Ba5Al5Sn (P-6m2), neutral V_Al center, at (0, 0, 0.33), Wyckoff 2g, in the Al-rich regime; r2SCAN meta-GGA; formation enthalpy: 1.09 eV
scheelite-type BaMoO4 (I41/a), neutral Mo vacancy, Mo-rich; r2SCAN meta-GGA; formation enthalpy: 12.41 eV
SnSO4 (Pnma), neutral O vacancy, site 4c at 0.42 0.25 0.9, O-rich; r2SCAN+rVV10; formation enthalpy: 2.72 eV
Si2BAs (I-42d), neutral V_Si center, under silicon-rich conditions; r2SCAN meta-GGA; formation enthalpy: 3.16 eV
eta-Ti3NiAl2O, neutral V_O center, under oxygen-rich conditions; r2SCAN meta-GGA; formation enthalpy: 5.95 eV
half-Heusler TaCoSn (F-43m), neutral Co vacancy, Co-rich; r2SCAN meta-GGA; formation enthalpy: 3.29 eV
MgCuAl2 (Cmcm), neutral Mg vacancy, Mg-rich; r2SCAN meta-GGA; formation enthalpy: 1.33 eV
Zn2Ti3O8 (P4_332), neutral V_O center, Wyckoff 8c, x = 0.39, y = 0.39, z = 0.39, oxygen-rich; r2SCAN meta-GGA; formation enthalpy: 5.31 eV